Within B2GP-PLYP-D3(BJ)//ωB97X-D3(BJ), the gas-phase dissociative ionization of NbCl5(py) forming the NbCl4(py)⁺ fragment ion and neutral atomic Cl plus 2 e⁻ (py: pyridine) (remark: not checked against measurements) is found to have a thermodynamic energy threshold E_thr at 0 K of 10.00 eV. Ni(acac)2 adsorbed on Ni/Si-terminated NiSi(111) precovered with 5.2 Cl per nm² (1.54 nm² cell, acac: acetylacetonate) was studied in rev-vdW-DF2 (remark: the layer rearranges into a higher form than its reference, and a lower one may exist; the search may have missed a lower arrangement of the layer), where its net atoms-in-molecules (AIM) charge of the adsorbate equals -1.47 e, its Δφ on adsorption equals -1.32 eV and its highest adsorbate normal-mode frequency (harmonic approximation) equals 3116 1/cm. Within rev-vdW-DF2, CH on Si-terminated tetragonal WSi2(112) with 12.1 preadsorbed O atoms per nm² (slab area 1.24 × 10⁻¹⁴ cm² per cell) (remark: this method missed its lab check on clean surfaces; the surface itself rearranges; the layer rearranges into a higher form than its reference, and a lower one may exist; may include a further rebuilding of the surface) is found to have a formation energy w.r.t. CH4(g) + H2(g) of 1.63 eV and a ΔΔE_ads vs. clean surface (positive = weaker binding) of 0.86 eV. An O atom (bonded to 2 In and 1 Zn at 1.97 to 2.12 Å) in a-In–Ga–Zn–O with cation ratio In:Ga:Zn = 1:2:1 (quenched sample no. 7, free of defects) was studied in r2SCAN meta-GGA (remark: such values missed their lab check; a learned potential made the glass), where its electric quadrupole coupling constant C_Q of the O-17 nucleus equals -3.75 MHz and its quadrupolar asymmetry equals 0.82. the hcp Ru(0001) / one sheet of h-BN / hcp Ru(0001) junction (bottom to top, 13:16:13 surface-cell match, max strain 1.4%, close-packed rows of each layer rotated 14° then 14° from the layer below, zigzag rows for the sheet) was studied in vdW-DF-cx (remark: the same calculation in r2SCAN missed its lab check; an idealized interface; a layer is distorted or partly rebuilt), where its work of adhesion (between the lower Ru and the h-BN) equals 1.14 J/m². An O atom (neighbours Ga at 1.81 Å (which has 4 O), Ga at 1.82 Å (4 O); 3.42 Å from the defect) at an O vacancy with one H 2.1 Å away (charge -1; as H on metal; the missing O was bonded to 1 In, 1 Ga and 1 Zn; the metals nearest to the vacant site are Zn at 1.5 Å, Ga at 1.6 Å, In at 2.4 Å, Ga at 3.1 Å and Zn at 3.3 Å) in amorphous In-Ga-Zn oxide (In:Ga:Zn = 1:3:2) was studied in HSE06 ΔSCF on r²SCAN geometries (remark: not checked against measurements; a learned potential made the glass; the structure isn't a minimum in HSE06; metals trap two of the electrons, and in HSE06 such forms are almost never as stable as charge +1; without the cell's charged background, about 0.2 eV higher per unit of positive charge), where its oxygen 1s core-level binding energy minus its mean value in the film without defects equals -0.68 eV. the first intermediate in the aqueous cleavage of the Si-O bond of SiF3-OHf(OH)3 (a cluster model of a silicate of Hf) by HF with H3O⁺ (3 further explicit waters, etchant at 1 mol/L, its parts already together, associative path; at this point: adduct) was studied in B3LYP-D4/C-PCM, where its internuclear distance of the scissile Si–O bond to the leaving group equals 1.628 Å. Within r²SCAN+rVV10, polar orthorhombic (Pca21) ZrO2 with Ca on 6.25% of the cation sites and compensating vacancies on 3.12% of the O sites ((111) film at 0% biaxial strain, one quasi-random Zr30Ca2O62 cell) (remark: the polar phase is strongly distorted) is found to have an average Born effective charge of Ca of 2.52 e, an average Born effective charge of Zr of 5.35 e and an average Born effective charge of O of -2.67 e. the gas-phase protolysis Rh(EtCp)(chd) + HBr → Rh(chd)Br + EtCpH (EtCpH: 1-ethylcyclopentadiene, chd: 1,3-cyclohexadiene) was studied in ωB97M-V//ωB97X-D3(BJ) (remark: this method missed its lab check on activation energies; the saddle lies below the separated products), where its ΔH‡ (298 K, singlet path, vs. separated reactants) equals 62.4 kJ/mol. C on Te's site beside a vacancy of Te in the same plane in free-standing monolayer 2H-MoTe2 was studied in r²SCAN+rVV10 (remark: such values missed their lab check), where its (-/2-) double acceptor level above the valence band equals 1.46 eV, its (-/2-) double acceptor level below the conduction band equals -0.28 eV and its absolute (-1/-2) transition level (vacuum level = 0) equals -3.62 eV. An O atom (bonded to 4 In; 3.24 Å from the defect) at an O vacancy (charge 0; the missing O was bonded to 4 In; nearest metals In at 1.9 Å, In at 2.1 Å, In at 2.3 Å, In at 2.8 Å and In at 3.9 Å) in amorphous In2O3 was studied in HSE06 on r²SCAN geometries (remark: such values missed their lab check; a learned potential made the glass; the structure isn't a minimum in HSE06; it may ionize in a larger cell), where its electric quadrupole coupling constant C_Q of the O-17 nucleus equals 3.44 MHz. A nearest-neighbor As_C–Mg_C pair in C in Fd-3m, no. 227 (charge 0, spin 1/2, about C3v symmetry, nucleus: C with 4 C at 1.52 to 1.55 Å, 2.79 Å from the atom with the most spin, mean of 3 alike) was studied in r²SCAN on HSE06 geometries (remark: in a test radical the isotropic part was over 25% off the all-electron value), where its ¹³C isotropic hyperfine parameter a_iso equals 9.64 MHz and its ¹³C anisotropic hyperfine parameter b (A∥ = a + 2b) equals 1.83 MHz. an O vacancy with added H near the interface of amorphous Al2O3 on β-Ga2O3(-201) (3.3 Å from interface 1 on the β-Ga2O3 side) was studied in TASK (remark: one site in one model; the passivant doesn't stay bonded at the defect; the same calculation in HSE06 missed its lab check), where its charge transition level (CTL) +3/+1 with the β-Ga2O3 VBM set to zero equals 1.26 eV. Within HSE06 hybrid DFT, V_O with NH added near the interface of m-HfO2(001) on a-SiO2 (0.2 Å from interface 1 in m-HfO2) (remark: one site in one model; not checked against measurements) is found to have an E_bind (>0 = bound) relative to free NH•, charge +1 before and after of 4.73 eV, an E_bind (>0 = bound) relative to free NH•, charge 0 before and after of 6.63 eV and a binding energy (positive if bound) relative to a free NH radical (Fermi level at the CBM of monoclinic HfO2) of 6.16 eV. Within HISS + one-dimensional multiphonon theory with HSE06 coupling, F on O's site in ZrSiO4 in I41/amd (net spin 0 μB at charge +1 and 1 μB at charge 0) (remark: one charge is never the lowest (negative U); near or past the s-wave limit, so it only shows fast capture; such values missed their lab check badly, and real capture can be far faster) is found to have an electron trapping cross-section at room temperature, direct multiphonon mechanism, trap charge +1 before capture of 3.4e-13 cm². A nearest-neighbor Hf_Al–Hf_Al pair in w-AlN (charge +1, spin 1/2, about Cs symmetry, nucleus: Hf with 4 N at 2.03 to 2.08 Å, part of the defect and with the most spin, mean of 2 alike) was studied in HSE06 hybrid DFT (remark: hardly checked against measurements for such a metal; the orbital term is left out, and may be large; the isotropic part lacks core polarization), where its ¹⁷⁷Hf principal hyperfine coupling constant (smallest in magnitude) equals 16.5 MHz, its ¹⁷⁷Hf A-tensor eigenvalue of intermediate magnitude equals 25.4 MHz and its ¹⁷⁷Hf A-tensor eigenvalue of largest magnitude equals 95.5 MHz. Within r²SCAN+rVV10, the etch step F(g) → F (on the site's own Si), with none of the surface's bonds parted (the first reaction of F• near the Si-Si back bond of (*Si)3SiCl) on Si(111), with one Cl on each top Si atom (1.15 nm² cell) (remark: its electronic state is in doubt; the etchant has already bound at the start; the saddle may be that of another motion) is found to have an interatomic Si-F distance in the activated complex (bond made by the reaction) of 1.94 Å and an ω_imag at the TS, lower bound on its absolute value of 223 1/cm. Within r²SCAN on HSE06 geometries, a nearest-neighbor Si_Hf–H_i pair in HfO2 in Pca21, no. 29 (charge 0, spin 1/2, about C1 symmetry, nucleus: O with 1 H at 1.00 Å and 3 Hf at 2.16 to 2.26 Å, 2.8 Å from the atom with the most spin) (remark: this charge is never the stable one; the electron may be partly the host's own; in a test radical the isotropic part was over 25% off the all-electron value) is found to have a ¹⁷O A_iso of -68.8 MHz and a ¹⁷O anisotropic HFCC A_aniso (A∥ = A_iso + 2A_aniso) of -15.8 MHz. the second intermediate species in Si–N bond rupture through attack of OH⁻ on SiF3-NHSiH3 (a molecular model of silicon nitride) in aqueous medium (6 further explicit waters, etchant at 1 mol/L, associative path; at this point: adduct) was studied in B3LYP-D4/C-PCM, where its internuclear distance of the scissile Si–N bond to the leaving group equals 1.822 Å. Within rev-vdW-DF2//r²SCAN+rVV10, MgCp2 adsorbed on GaN(0001), with NH2 on three in four of the top Ga atoms and NH3 on the rest (molecular adsorption, coverage 0.95 nm⁻²) (remark: not checked against measurements; the slab has an unscreened polarization field) is found to have an adsorption energy E_ads (negative = exothermic) of -0.42 eV. Within RPBE on rescaled rev-vdW-DF2 geometries, diffusion of subsurface B toward the W(100) surface (1.2 B/nm², most stable site at 2.15–4.3 Å depth → most stable site at depth ≤ 2.15 Å) (remark: not checked against measurements; a lower route may have been missed) is found to have an overall activation energy (no ZPE) of 1.80 eV. the decomposition of surface-bound (CH3)2NNH2 to surface-bound CH3N(CH2)NH2 and H on Mo(110) with 4.5 coadsorbed N(CH3)2 per nm² (slab area 1.12 × 10⁻¹⁴ cm² per cell) was studied in harmonic transition-state theory on optB88-vdW//rev-vdW-DF2 (remark: the same calculation in rev-vdW-DF2 missed its lab check on clean surfaces' barriers; the barrier may be too high, as the path starts above the reactants' lowest state; the layer rearranges into a higher form than its reference, and a lower one may exist; may be too fast, as any rise to the separated fragments isn't counted), where its common logarithm of the reaction probability per surface collision from the gas phase at 300 °C, layer blocking not included equals -7.9. Within r2SCAN meta-GGA, an In atom (bonded to 5 O at 2.05 to 2.23 Å) in amorphous indium-zinc oxide (2:1 In:Zn) (quenched sample no. 7, free of defects) (remark: such values missed their lab check, which had only other elements; a learned potential made the glass) is found to have an indium-115 quadrupolar coupling C_Q of -152 MHz and a quadrupolar asymmetry of 0.44. The B_i defect in Ta in Im-3m, no. 229 (minimum-energy position, CN = 6 (B–Ta), via dissociation of B2H6 into dissolved B and free H2) was studied in PBEsol on rescaled r²SCAN geometries (remark: the same calculation in r2SCAN missed its lab check on heats of solution), where its solution energy E_sol excluding zero-point energy equals 0.27 eV and its impurity solution energy after r2SCAN zero-point correction equals -0.04 eV. carbon interstitial close to the amorphous Al2O3/amorphous InGaZn4O7 interface (3.5 Å into the amorphous InGaZn4O7 from interface 2, bonded to 3 O at charge +4, bonded to 1 In + 2 O at charge +2) was studied in HSE06 hybrid DFT (remark: one site in one model; the glass itself may hold the carrier; includes a wider rearrangement of the stack; not converged with the cell's size; this method missed its lab check), where its +4/+2 CTL referenced to the VBM of amorphous InGaZn4O7 equals 1.89 eV, its (+4/+2) charge transition level below the CBM of amorphous InGaZn4O7 equals 0.58 eV, its +4/+2 CTL referenced to the VBM of amorphous Al2O3 equals 2.09 eV and its (+4/+2) charge transition level below the CBM of amorphous Al2O3 equals 3.34 eV. A Zn atom (bonded to 5 O; 3.09 Å from the defect) at an O vacancy holding one H (charge -1; as H on metal; the missing O was bonded to 1 In, 2 Ga and 1 Zn; nearest metals Zn at 1.6 Å, Ga at 2.0 Å, Ga at 2.1 Å, In at 2.5 Å and Ga at 2.9 Å) in a-In–Ga–Zn–O with cation ratio In:Ga:Zn = 2:3:1 was studied in HSE06 on r²SCAN geometries (remark: such values missed their lab check; a learned potential made the glass; it may ionize in a larger cell; metals trap two of the electrons, and in HSE06 such forms are almost never as stable as charge +1), where its C_Q(⁶⁷Zn) equals 22.4 MHz. Ca on Al's site next to F on O's site in alpha-Al2O3 in R-3c (charge +2, spin 1, about C1 symmetry, nucleus: Ca with 1 F at 2.10 Å and 5 O at 2.14 to 2.28 Å, part of the defect, 4.06 Å from the atom with the most spin) was studied in PBEsol on HSE06 geometries (remark: the sign means little, as η is near 1), where its ⁴³Ca nuclear quadrupole coupling constant equals 1.75 MHz. Within r2SCAN meta-GGA, a nearest-neighbor Y_Zr–V_O pair in baddeleyite (ZrO2) (O site (3 × Zr, 2.05–2.16 Å), q = +1) (remark: such values missed their lab check, which had only other elements) is found to have a Zr 3d binding energy shift relative to defect-free bulk in the initial-state approximation (single atom 2.8 Å from the defect centre) of 0.11 eV, a Zr 3d binding energy shift relative to defect-free bulk in the initial-state approximation (single atom 3.2 Å from the defect centre) of 0.32 eV, a Zr 3d binding energy shift relative to defect-free bulk in the initial-state approximation (single atom 3.7 Å from the defect centre) of 0.26 eV, a Zr 3d binding energy shift relative to defect-free bulk in the initial-state approximation (single atom 4.4 Å from the defect centre) of 0.06 eV and a Zr 3d binding energy shift relative to defect-free bulk in the initial-state approximation (single atom 5.3 Å from the defect centre) of 0.40 eV. Within r²SCAN+rVV10, a freestanding (001)-oriented ZrO2 thin film 6 cation layers thick, cut from the ferroelectric orthorhombic Pca2_1 phase (polar axis along c, 1×2 supercell (53 Å²) with 2 OH⁻ adsorbed on the positive surface and 2 H⁺ on the negative surface, 2 In substituting for Zr and 1 oxygen vacancy, dopants in the outermost cation layer of the negative polar surface) (remark: this method missed its lab check; includes a rearrangement of a face with the dopants in the middle) is found to have an In segregation energy relative to the film centre, negative when favourable of -0.394 eV per In. Within HSE06-D3(BJ)//r²SCAN+rVV10 with a CCSD(T) cluster correction, the etch step (*N)2(*NH)Si(OH) + HF(g) + H2O(g) → (*N)2SiF(OH)···*NH2 + H2O(g) (HF adding across the Si-N back bond (to *NH), with H2O as the proton's relay) on β-Si3N4(0001) surface with 6.0 NH2 groups and 6.0 NH groups per nm² (simulation box with 1.50 nm² in-plane area) (remark: r2SCAN+rVV10 missed its lab check on barriers; a proton is already shared or passed in the adsorbed state) is found to have a forward barrier from the starting geometry of the path of 1.48 eV. An In atom (neighbours O at 2.03, 2.06, 2.07 and 2.08 Å; nearest metal In at 3.36 Å; 5.95 Å from the defect) at an O vacancy holding one H (charge 0; as H on metal; the missing O was bonded to 2 Ga and 1 Zn; nearest metals Ga at 1.8 Å, Ga at 1.8 Å, In at 3.0 Å, Zn at 3.1 Å and Zn at 4.0 Å) in low-density amorphous InGaZnO4 (5.24 g/cm³) was studied in LAK on r²SCAN geometries (remark: not checked against measurements; a learned potential made the glass; the isotropic part lacks core polarization; this form is never the stable one in HSE06), where its a_iso(¹¹⁵In) equals 43.5 MHz, its smallest-magnitude eigenvalue of the In-115 hyperfine matrix equals 42.5 MHz, its ¹¹⁵In A-tensor principal value (middle by absolute value) equals 42.6 MHz and its largest-magnitude eigenvalue of the In-115 hyperfine matrix equals 45.2 MHz. Within r²SCAN on r²SCAN+rVV10 geometries, a surface P atom (bonded to 3 In, and to In of the adsorbate; 0.1 Å below the adsorbate-free surface's top heavy atom; one of 2 alike) beside the adsorbed product of the step InMe3 → InMe2* + Me* on bare InP(110) (coverage 0.68 per nm²) (remark: the product may have lower forms) is found to have an initial-state Bader charge of P (no core hole) of -0.96 e, a P Bader charge (core-hole state, incl. hole charge) of -0.95 e and a peak-to-peak variation of the initial-state phosphorus 2p3/2 shift among like atoms of 0.18 eV.